[r2SCAN] an O vacancy near the interface of HfO2/SiO2 on Si(110), 0.5 Å into the amorphous SiO2 from interface 1, the upper (110) face of Si against SiO2, total charge 0, reaction: Si-Si + H2 → Si-H + H-Si (remark: one path at one site in one model; not checked against measurements): ETS − EIS = 1.18 eV, activation energy of the reverse reaction = 1.91 eV, total-energy change from initial to final state = -0.73 eV
[HSE06] V_O near the Al2O3/Al0.25Ga0.75N(0001) interface, 2.7 Å into the amorphous Al2O3 from interface 1, the Ga face, (0001), of Al0.25Ga0.75N against Al2O3, total charge +1, reaction: H in the O vacancy → the vacancy + H on a nearby anion (remark: one path at one site in one model; not checked against measurements): ETS − EIS = 2.35 eV, activation energy of the reverse reaction = 0.28 eV, total-energy change from initial to final state = 2.06 eV
[RPBE] near-interface Si dangling bond (back bonds: 2 Si, 1 O) in Al2O3 on Si(001), 0.6 Å into the Si from interface 1, the upper (001) face of Si against Al2O3, total charge 0, reaction: Si• + H2 → Si-H + H (remark: one path at one site in one model; the released atom ends up bonded, not free; may include a change elsewhere in the stack; the same calculation in HSE06 missed its lab check): ETS − EIS = 0.74 eV
[HSE06] Si dangling bond (three O back bonds) near the interface of SiO2 with the polar faces of 4H-SiC, 4.6 Å into the amorphous SiO2 from interface 1, the Si face, (0001), of 4H-SiC against SiO2, total charge 0, reaction: Si-H + HF → Si-F + H2 (remark: one path at one site in one model; not checked against measurements): ETS − EIS = 1.69 eV, activation energy of the reverse reaction = 2.67 eV, total-energy change from initial to final state = -0.98 eV
[HSE06] SiO2 on strained Si0.75Ge0.25(110), lattice-matched in-plane to Si, Si dangling bond (backed by three Si, a centre of the Pb family) near the interface, 0.7 Å into the Si0.75Ge0.25 from interface 2, total charge +1, reaction: Si-H + H on an anion → bare Si + H2 (remark: one path at one site in one model; the H2 is bound to the site; an end point may not be fully relaxed; this method missed its lab check): ETS − EIS = 0.53 eV, activation energy of the reverse reaction = 0.11 eV, total-energy change from initial to final state = 0.41 eV
[RPBE] missing O atom near the interface of a SiO2 film on Si(001), 0.0 Å into the Si from interface 1, total charge 0, reaction: Si-Si + H2 → Si-H + H-Si (remark: one path at one site in one model; the reactants have a lower arrangement; not checked against measurements): ETS − EIS = 1.34 eV
[HISS] regular O atom near the amorphous Al2O3/bixbyite In2O3(001) interface, 1.9 Å into the amorphous Al2O3 from interface 1, total charge +1, reaction: O-H → H on another O, sought towards the channel's middle (remark: one path at one site in one model; the reactants have a lower arrangement; not checked against measurements): ETS − EIS = 0.23 eV
[r2SCAN] non-defect Zn-O bond near the interface of a-InGaZn4O7 covered by a-Al2O3, 0.2 Å into the amorphous Al2O3 from interface 1, total charge 0, reaction: among the atoms of Zn-O + HF, a step that breaks Zn-O, O-H, O-Al, Al-O, Al-O, Al-O, Al-O and F-H and forms Ga-O, O-Al, O-Al, O-Al, Al-O, Al-F, Al-O, Al-O, Al-O, Al-F, Al-O and O-H (remark: one path at one site in one model; a more direct path may be much lower; an end point may not be fully relaxed; more than one step, with one saddle converged; the path dips below its start; not checked against measurements): ETS − EIS = 0.24 eV
[r2SCAN] an N vacancy near the interface of Si3N4 on the polar faces of GaN, 3.4 Å into the amorphous Si3N4 from interface 1, the Ga face, (0001), of GaN against Si3N4, total charge +2, reaction: H in the N vacancy → the vacancy + H on a nearby anion (remark: one path at one site in one model; the reactants have a lower arrangement; not checked against measurements): ETS − EIS = 1.50 eV, total-energy change from initial to final state = -0.29 eV
[r²SCAN+rVV10] non-defect Hf-O bond near the interface of a-In3GaZn2O8 covered by a-HfO2, 0.8 Å into the amorphous HfO2 from interface 1, total charge 0, reaction: Hf-O + H2 → Hf-H + H-O (remark: one path at one site in one model; not checked against measurements): ETS − EIS = 0.54 eV, activation energy of the reverse reaction = 0.44 eV, total-energy change from initial to final state = 0.10 eV
[r2SCAN] oxygen vacancy near the a-Al2O3/a-In3GaZn2O8 interface, 2.6 Å into the amorphous In3GaZn2O8 from interface 1, total charge 0, reaction: the O vacancy + H2 → 2 H on its cations (remark: one path at one site in one model; the reactants have a lower arrangement; not checked against measurements): ETS − EIS = 0.15 eV, total-energy change from initial to final state = -0.76 eV
[RPBE] missing O atom near the interface of a Si4O5N2 film on Si(001), 0.3 Å into the amorphous Si4O5N2 from interface 1, total charge 0, reaction: Si-Si + HCl → Si-Cl + H-Si (remark: one path at one site in one model; not checked against measurements): ETS − EIS = 1.93 eV, activation energy of the reverse reaction = 1.45 eV, total-energy change from initial to final state = 0.48 eV
[r2SCAN] non-defect Si-O bond near the interface of a-InGaZnO4 covered by a-SiO2, 0.1 Å into the amorphous InGaZnO4 from interface 2, total charge 0, reaction: Si-O + HF → Si-F + H-O (remark: one path at one site in one model; may include a change elsewhere in the stack; not checked against measurements): ETS − EIS = 1.45 eV, activation energy of the reverse reaction = 1.20 eV, total-energy change from initial to final state = 0.25 eV
[HISS] an N vacancy near the interface of Al2O3 on GaN(0001), 6.2 Å into the GaN from interface 2, the N face, (000-1), of GaN against Al2O3, total charge +1, reaction: the N vacancy + H2 → 2 H on its cations (remark: one path at one site in one model; not checked against measurements): ETS − EIS = 0.17 eV, activation energy of the reverse reaction = 2.30 eV, total-energy change from initial to final state = -2.13 eV
[HSE06] oxygen vacancy near the a-Al2O3/a-InGaZnO4 interface, 1.4 Å into the amorphous Al2O3 from interface 2, total charge +2, reaction: H in the O vacancy + H on a nearby anion → the vacancy + H2 (remark: one path at one site in one model; the start differs between HSE06 and r2SCAN; not checked against measurements): ETS − EIS = 1.41 eV
[r²SCAN+rVV10] O vacancy near the interface of amorphous HfO2 on single-layer WS2, 6.1 Å into the amorphous HfO2 from interface 1, total charge +1, reaction: H in the O vacancy → the vacancy + H on a nearby anion (remark: one path at one site in one model; not checked against measurements): ETS − EIS = 2.75 eV, activation energy of the reverse reaction = 0.23 eV, total-energy change from initial to final state = 2.52 eV
[r2SCAN] ordinary Si-Si bond close to the interface of SiO2 with Si0.5Ge0.5(001) coherently strained to Si, 1.6 Å into the Si0.5Ge0.5 from interface 1, total charge +1, reaction: Si-H-Si → Si-Si + H on a nearby anion (remark: one path at one site in one model; not checked against measurements): ETS − EIS = 1.44 eV
[HSE06] dangling bond of N3≡Ga• type near the SiO2 interface with both polar faces of GaN, 0.7 Å into the GaN from interface 1, the Ga face, (0001), of GaN against SiO2, total charge 0, reaction: among the atoms of Ga• + HCl, a step that breaks O-H and forms Ga-Cl (remark: one path at one site in one model; a more direct path may be much lower; an end point may not be fully relaxed; not checked against measurements): ETS − EIS = 1.01 eV
[r2SCAN] oxygen vacancy near the a-Al2O3/a-InGa3Zn2O8 interface, 0.3 Å into the amorphous InGa3Zn2O8 from interface 1, total charge +2, reaction: H in the O vacancy + H on a nearby anion → the vacancy + H2 (remark: one path at one site in one model; not checked against measurements): ETS − EIS = 1.92 eV, activation energy of the reverse reaction = 0.60 eV, total-energy change from initial to final state = 1.32 eV
[HSE06] an O vacancy near the interface of amorphous HfO2 on amorphous SiO2, 2.0 Å into the amorphous HfO2 from interface 1, total charge +1, reaction: H in the O vacancy → the vacancy + H on a nearby anion (remark: one path at one site in one model; not checked against measurements): ETS − EIS = 2.86 eV
[HISS] Si2=N• dangling bond near the Si3N4/polar Al0.25Ga0.75N interfaces, 5.5 Å into the amorphous Si3N4 from interface 1, the metal face, (0001), of Al0.25Ga0.75N against Si3N4, total charge 0, reaction: N• + H2 → N-H + H (remark: one path at one site in one model; an end point may not be fully relaxed; more than one step, with one saddle converged; not checked against measurements): ETS − EIS = 0.11 eV
[r2SCAN] oxygen vacancy near the a-HfO2/a-InGa3Zn2O8 interface, 0.2 Å into the amorphous HfO2 from interface 1, total charge +1, reaction: H in the O vacancy → the vacancy + H on a nearby anion (remark: one path at one site in one model; not checked against measurements): ETS − EIS = 1.12 eV, activation energy of the reverse reaction = 0.56 eV, total-energy change from initial to final state = 0.56 eV
[HISS] threefold-coordinated C atom with one dangling bond and three Si neighbours, near the interface between Al2O3 and 4H-SiC(0001), 1.0 Å into the 4H-SiC from interface 2, the C face, (000-1), of 4H-SiC against Al2O3, total charge +1, reaction: C-H → bare C + H in a nearby bond (remark: one path at one site in one model; the same calculation in HSE06 missed its lab check): ETS − EIS = 2.81 eV
[r2SCAN] regular O site near the interface between amorphous InGaZnO4 and amorphous HfO2 on top of it, 0.9 Å into the amorphous InGaZnO4 from interface 2, total charge +1, reaction: O-H → H on another O, sought towards the channel's middle (remark: one path at one site in one model; not checked against measurements): ETS − EIS = 0.99 eV, activation energy of the reverse reaction = 0.76 eV, total-energy change from initial to final state = 0.23 eV